DFT results

| Crystal | System | Theory | Remark | Zinc-67 quadrupolar coupling C_Q [MHz] | η (EFG) |
|---|---|---|---|---|---|
| amorphous InGaZnO4 | Zn atom (bonded to 5 O; 3.62 Å from the defect) at interstitial H (charge +1; as a hydroxyl; nearest metals Ga at 2.4 Å, Ga at 2.5 Å, In at 2.5 Å, In at 2.6 Å and Zn at 3.3 Å) | DFT-r2SCAN | such values missed their lab check; a learned potential made the glass | -18.2 | 0.52 |